Crystal & Symmetry & Case & Theory & Remark & Result \\
\hline
MnNi$_{3}$Ga$_{2}$ & P-3m1 & +1.5% biaxial strain parallel to (0001) & r2SCAN+rVV10 & - & DOS within ~0.2 eV of E$_{F}$ 0.592 states/eV per atom; near-E$_{F}$ spin polarization -30.70 %; largest atomic spin magnetic moment 3.810 μ_B; energy difference ΔE with respect to the unstrained lattice 6.080 meV per atom; mean in-plane stress (negative in compression) 5.232 GPa \\
InGa$_{2}$AlP$_{4}$ & P3m1 & - & GW (G0W0@HSE06) & - & calculated bandgap energy 2.21 eV \\
Si$_{3}$GeC$_{6}$ & Cm & +1.5% (100) biaxial strain, out-of-plane dimension fixed & RS-DDH & - & calculated bandgap energy 1.34 eV \\
GaAl$_{3}$AsSb$_{3}$ & R3m & uniaxial strain ε = -1.5% along [1-100] & PET-OMat-S+D3(BJ) (machine-learned potential) & without LO-TO splitting & highest optical phonon frequency at Γ 364 cm⁻¹ \\
LiCu$_{2}$BiS$_{4}$ & I-42m & +1.5% (001) biaxial strain, out-of-plane dimension fixed & hybrid DFT (HSE06) & - & wavenumber of the lowest-lying optical phonon at the Brillouin zone centre (negative if imaginary) 70.84 cm⁻¹ \\
FrAgF$_{5}$ & C2/m & +2% biaxial strain parallel to (010) & HISS & - & cell volume per atom 19.9 Å^3/atom \\
MgHg$_{4}$STe$_{4}$ & I-4m2 & +0.75% biaxial strain parallel to (001) & hybrid DFT (HSE06) & - & calculated minimum direct band gap 0.515 eV; energy difference ΔE with respect to the unstrained lattice 0.494 meV per atom; mean in-plane stress (negative in compression) 0.319 GPa \\
K$_{2}$CuI & Cmcm & - & SG4 & without LO-TO splitting & highest optical phonon frequency at Γ 224 cm⁻¹ \\